DFT results

monoclinic K2BaCd2Te4 (C2/m, No. 12), (010) surface, 9.2 Å slab by SevenNet-0 (machine-learned potential) -> E_surf 0.24 J/m^2
orthorhombic dicopper tin trisulfide (Fdd2, No. 43), (010) surface, 17.1 Å slab by GGA-PBEsol -> E_surf 0.49 J/m^2
hexagonal Fr3As (P6_3/mmc, No. 194), (0001) surface, 5.7 Å slab by PET-MAD-S 1.6 (machine-learned potential) -> E_surf 0.20 J/m^2
CaNi2P4 (Fddd), (100) surface, 3.8 Å film by r2SCAN+rVV10 (remark: doubtful: it includes the strain energy of another functional's geometry) -> E_surf 1.00 J/m^2
hexagonal BaCdOPo (P6_3mc, No. 186), (11-20) surface, 11.1 Å slab by HSE -> E_surf 0.26 J/m^2
NbMnCoGa (F-43m), (110) surface, 10.4 Å film by r²SCAN (remark: doubtful: it includes the strain energy of another functional's geometry) -> E_surf 1.94 J/m^2
MgScGa (P63/mmc), (10-10) surface, 4.1 Å film by r²SCAN -> E_surf 1.57 J/m^2
Sc5Si3 (I4/mcm), (101) surface, 4.8 Å film by HSE (remark: doubtful: it includes the strain energy of another functional's geometry) -> E_surf 1.37 J/m^2